Simulation summary

Ti2AgZn (P4mm, no. 99); r²SCAN; ω_p 3.61 eV; Fermi velocity v_F (rms) 4.01 ×10⁵ m/s; interconnect figure of merit ρλ 16.5 ×10⁻¹⁶ Ω m²; lowest free-carrier plasma energy 3.48 eV; maximum plasma frequency 3.86 eV; resistivity scaling figure of merit ρλ for the best axis 15.7 ×10⁻¹⁶ Ω m²
Zr2MoSi2 (P4/mbm, no. 127); r²SCAN; Zr 4d partial density of states at the Fermi level per eV per Zr atom 0.30; Mo 4d partial density of states at the Fermi level per eV per Mo atom 0.68; Si 3p partial density of states at the Fermi level per eV per Si atom 0.075
ordered Hf0.25Ti0.75Mn2 (P3m1, no. 156); r²SCAN; electric field gradient V_zz at Hf -5.55 ×10²¹ V/m²; quadrupole asymmetry parameter for hafnium 0.13; magnitude of C_Q(Hf) 452 MHz; highest Hf NQR frequency 96.7 MHz
MnGaAm2O6 (P21/c, no. 14); r2SCAN+U; electric field gradient V_zz at Mn -4.17 ×10²¹ V/m²; quadrupole asymmetry parameter for manganese 0.14; magnitude of C_Q(Mn) 33.3 MHz; highest Mn NQR frequency 9.94 MHz; electric field gradient V_zz at Ga -9.42 ×10²¹ V/m²; quadrupole asymmetry parameter for gallium 0.65